First-principles data

When orthorhombic Zn₃PdY₃ in Imm2, #44 is calculated with DFT (r2SCAN), the shear modulus is 23.7 GPa, the Young's modulus is 64.0 GPa, the Poisson ratio is 0.35, the density is 6.12 g/cm³, the hydrostatic bulk modulus is 68.0 GPa and the universal anisotropy index is 0.81.
When orthorhombic MoYO₃ in Pnma, #62 is calculated with r2SCAN+U, the shear modulus is 71.3 GPa, the Young's modulus is 190 GPa, the Poisson ratio is 0.33, the density is 6.25 g/cm³, the hydrostatic bulk modulus is 181 GPa and the universal anisotropy index is 0.39.
We ran DFT (r2SCAN) on tetragonal IrSnRhO₆ in P4₂nm, #102 and found that its shear modulus is 101 GPa, its Young's modulus is 266 GPa, its Poisson ratio is 0.32, its density is 8.47 g/cm³, its hydrostatic bulk modulus is 239 GPa and its universal anisotropy index is 2.4.
We ran DFT (r2SCAN) on CaAsP in C2 and found that its shear modulus is 33.4 GPa, its Young's modulus is 80.4 GPa, its Poisson ratio is 0.20, its density is 3.53 g/cm³, its hydrostatic bulk modulus is 41.8 GPa and its universal anisotropy index is 0.47.
When Ca2MgIn in Cmcm is calculated with DFT (r2SCAN), the shear modulus is 22.9 GPa, the Young's modulus is 55.7 GPa, the Poisson ratio is 0.22, the density is 3.03 g/cm³, the hydrostatic bulk modulus is 32.8 GPa and the universal anisotropy index is 0.65.
When triclinic Ta₂UOS₆Cl₆ in P-1, #2 is calculated with r2SCAN+rVV10, the shear modulus is 8.3 GPa, the Young's modulus is 21.0 GPa, the Poisson ratio is 0.26, the density is 4.20 g/cm³, the hydrostatic bulk modulus is 13.9 GPa and the universal anisotropy index is 2.0.
When Pd2SbO6 in P42/mnm is calculated with DFT (r2SCAN), the shear modulus is 77.5 GPa, the Young's modulus is 207 GPa, the Poisson ratio is 0.34, the density is 7.07 g/cm³, the hydrostatic bulk modulus is 206 GPa and the universal anisotropy index is 2.6.
When monoclinic YOHSe in P2₁/m, #11 is calculated with DFT (r2SCAN), the shear modulus is 29.5 GPa, the Young's modulus is 77.1 GPa, the Poisson ratio is 0.31, the density is 4.58 g/cm³, the hydrostatic bulk modulus is 65.4 GPa and the universal anisotropy index is 1.4.
We ran DFT (r2SCAN) on orthorhombic Pt₂B in Pnnm, #58 and found that its shear modulus is 62.9 GPa, its Young's modulus is 174 GPa, its Poisson ratio is 0.38, its density is 17 g/cm³, its hydrostatic bulk modulus is 241 GPa and its universal anisotropy index is 1.1.
When monoclinic C₁₅H₁₀KNO₅ in P2₁, #4 is calculated with r2SCAN+rVV10, the shear modulus is 8.7 GPa, the Young's modulus is 23.3 GPa, the Poisson ratio is 0.33, the density is 1.74 g/cm³, the hydrostatic bulk modulus is 22.5 GPa and the universal anisotropy index is 1.6.
When monoclinic VCaF₇ in P2₁/m, #11 is calculated with DFT (r2SCAN), the shear modulus is 17.2 GPa, the Young's modulus is 46.1 GPa, the Poisson ratio is 0.34, the density is 3.44 g/cm³, the hydrostatic bulk modulus is 38.9 GPa and the universal anisotropy index is 8.0.
We ran DFT (r2SCAN) on tetragonal ZnPdMg₄ in I422, #97 and found that its shear modulus is 21.1 GPa, its Young's modulus is 56.9 GPa, its Poisson ratio is 0.35, its density is 3.94 g/cm³, its hydrostatic bulk modulus is 62.4 GPa and its universal anisotropy index is 5.6.
We ran DFT (r2SCAN) on Zr2Pd2AgAuIn2 in P-4m2 and found that its shear modulus is 27.6 GPa, its Young's modulus is 77.6 GPa, its Poisson ratio is 0.41, its density is 10.4 g/cm³, its hydrostatic bulk modulus is 138 GPa and its universal anisotropy index is 6.7.
When rhombohedral Hg₄Te₃S in R3m, #160 is calculated with r2SCAN+rVV10, the shear modulus is 12.2 GPa, the Young's modulus is 33.7 GPa, the Poisson ratio is 0.38, the density is 7.81 g/cm³, the hydrostatic bulk modulus is 45.7 GPa and the universal anisotropy index is 1.9.
When MgCdZn2Se4 in I-42m is calculated with r2SCAN+rVV10, the shear modulus is 21.0 GPa, the Young's modulus is 56.5 GPa, the Poisson ratio is 0.34, the density is 4.90 g/cm³, the hydrostatic bulk modulus is 59.3 GPa and the universal anisotropy index is 0.93.
When hexagonal AlTa₃B₈ in P6/mmm, #191 is calculated with DFT (r2SCAN), the shear modulus is 166 GPa, the Young's modulus is 411 GPa, the Poisson ratio is 0.24, the density is 10.1 g/cm³, the hydrostatic bulk modulus is 264 GPa and the universal anisotropy index is 0.80.